First-principles data

r2SCAN+rVV10 run on ordered chalcopyrite zinc tin phosphide finished: ΔH_f = -0.3 eV atom⁻¹; vs experiment: formation enthalpy -86.6 kJ/mol
DFT (r2SCAN) run on Li3MgAl8 [P3m1] finished: ΔH_f = 0.0 eV atom⁻¹
r2SCAN+rVV10 run on HgZnTe2 [I-42d] finished: ΔH_f = -0.3 eV atom⁻¹
DFT (r2SCAN) run on Zr2HgIn3 [Cmmm] finished: ΔH_f = -0.4 eV atom⁻¹
DFT (r2SCAN) run on hexagonal Ca3Cu8Sn4 [P6_3mc] finished: ΔH_f = -0.3 eV atom⁻¹
DFT (r2SCAN) run on tetragonal Sr2InTaO6 [I4/m] finished: ΔH_f = -3.0 eV atom⁻¹
DFT (r2SCAN) run on orthorhombic La4Ni3Au [Pmm2] finished: ΔH_f = -0.4 eV atom⁻¹
DFT (r2SCAN) run on orthorhombic Hf3Co2In3 [Cmcm] finished: ΔH_f = -0.1 eV atom⁻¹
DFT (r2SCAN) run on tetragonal Ba2Al7Si [P-4m2] finished: ΔH_f = -0.3 eV atom⁻¹
DFT (r2SCAN) run on D019 Fe3Ge finished: ΔH_f = 0.0 eV atom⁻¹
r2SCAN+rVV10 run on gamma-indium(III) selenide [P6_1] finished: ΔH_f = -0.7 eV atom⁻¹; vs experiment: In2Se3 (hexagonal): formation enthalpy -343 kJ/mol
r2SCAN+rVV10 run on tetragonal BiZr2O2 [I4/mmm] finished: ΔH_f = -2.4 eV atom⁻¹